Computed values

t-ZrO₂, Si at an interstitial site by HSE → Si–O nearest-neighbour bond length for charge +4 1.63 Å
rutile SnO2 (space group P42/mnm), interstitial Si by r²SCAN → Si–O nearest-neighbour bond length for charge +4 1.72 Å, Si–O nearest-neighbour bond length for charge +3 1.73 Å
monoclinic HfO2 (space group P21/c), Si on O's site, on the 4e site with 3 Hf + 1 O neighbours at a mean 2.19 Å by HSE → Si–O nearest-neighbour bond length for charge +6 1.65 Å, silicon displacement from the lattice site in the +6 charge state 1.87 Å, Si–O nearest-neighbour bond length for charge +4 1.66 Å, silicon displacement from the lattice site in the +4 charge state 1.37 Å, Si–O nearest-neighbour bond length for charge +2 1.72 Å, silicon displacement from the lattice site in the +2 charge state 1.36 Å
B-Ta₂O₅ (space group C2/c, #15), substitutional Si on the O site, 4e Wyckoff site, 2 Ta neighbours, mean distance 1.91 Å by HSE → Si–O nearest-neighbour bond length for charge +6 1.74 Å, silicon displacement from the lattice site in the +6 charge state 1.96 Å, Si–O nearest-neighbour bond length for charge +2 1.69 Å, silicon displacement from the lattice site in the +2 charge state 1.96 Å, Si–O nearest-neighbour bond length for charge +1 1.69 Å, silicon displacement from the lattice site in the +1 charge state 1.96 Å
zeta-Nb₂O₅, Si at an interstitial site by DD-RSH-CAM (remark: this charge state isn't settled) → Si–O nearest-neighbour bond length for charge +4 1.75 Å, Si–O nearest-neighbour bond length for charge +3 1.73 Å, Si–O nearest-neighbour bond length for charge +2 1.72 Å
paratellurite (TeO₂), substitutional Si on the O site by HSE (remark: this charge state isn't settled) → Si–O nearest-neighbour bond length for charge +4 1.61 Å, silicon displacement from the lattice site in the +4 charge state 1.69 Å, Si–O nearest-neighbour bond length for charge +1 1.60 Å, silicon displacement from the lattice site in the +1 charge state 1.89 Å, Si–O nearest-neighbour bond length for charge 0 1.60 Å, silicon displacement from the lattice site in the 0 charge state 1.92 Å
HfZrO4 (space group P21), Si on Hf's site, an ordered alloy by r²SCAN (remark: this charge state isn't settled) → Si–O nearest-neighbour bond length for charge +1 1.78 Å, silicon displacement from the lattice site in the +1 charge state 0.38 Å
rhombohedral YOF (space group R-3m), interstitial Si by HSE (remark: the guest may have taken a host atom's site; this charge state isn't settled) → Si–O nearest-neighbour bond length for charge +4 1.63 Å